Cd1 Mg3 O4 (R-3m, No. 166) / DFT-PBEsol / elastic constant C33: 311.4 GPa / elastic constant C44: 78.00 GPa / Poisson's ratio (Hill average): 0.253 / longitudinal speed of sound in a polycrystal: 7.357 km/s / transverse speed of sound in a polycrystal: 4.229 km/s / elastic Debye temperature: 643.2 K
C1 Ge3 (R3m, No. 160) / DFT-PBEsol (remark: doubtful: the average over energy may be far from the value at the Fermi level itself, and can even change the other way) / density of states within about 0.2 eV of the Fermi level: 0.165 states/eV per atom
C3 Cd3 Se1 (P-6m2, No. 187), at the lattice parameters of Ca3SeC3 / DFT-HSE06 / calculated band gap: 0.00 eV
In2C3N6 (C2/m), -3% uniaxial strain along [100] / DFT-HSE06 / calculated smallest direct gap: 3.087 eV